transition-state theory on HSE06-D3(BJ)//r2SCAN+rVV10 gives the reaction O-Zr(C5H5)(NMe2)2* + H2O → O-Zr(C5H5)(NMe2)(OH)* + HNMe2 (co-reactant's ligand exchange; following O-H* + ZrCp(NMe2)3 → O-Zr(C5H5)(NMe2)2* + HNMe2; the grafted Zr is bonded to two O of the surface) on amorphous InGaZnO4 with 6.9×10¹⁴ OH/cm² (surface supercell of 1.16 nm²) (remark: r2SCAN+rVV10 missed its lab check on barriers; a higher saddle may lie on the way; a lower path may exist; one patch of a glass that a learned potential made; the products lie above the transition state; the saddle may be that of another motion) a log10 k (s⁻¹) for barrier crossing from the adsorbed state, 400 °C of 7.6. transition-state theory on r2SCAN+rVV10 predicts that the reaction SiHCl2* → SiCl2* + H* (decomposition of an adsorbed fragment; the group's H moves to a surface Si atom that is three or more bonds from its site, and its Si atom bonds to a surface Si atom that is two bonds from its site) at the two atoms of one dimer (Si-SiHCl2 and Si-H) on otherwise bare Si(001)-(2×1) (surface supercell of 2.36 nm²) (remark: this method missed its lab check on barriers; a lower path may exist; the reference surface relaxed to a lower form) has a log10(k/s⁻¹) at 400 °C of 1.9, a log10(k/s⁻¹) at 600 °C of 4.3, a log10(k/s⁻¹) at 800 °C of 5.9 and a log10(k/s⁻¹) at 1000 °C of 6.9.